DFT results

compound & system & method & remark & relative energy with respect to the wurtzite phase [meV per formula unit] \\
\hline
Li+Hf co-substituted rocksalt GaN (cation-site fractions: 4.17% Li, 8.33% Hf) & 0 GPa, Ga42Hf4Li2N48 quasirandom supercell, single configuration & r2SCAN & the same calculation in r2SCAN+rVV10 missed its lab check & 722.5 \\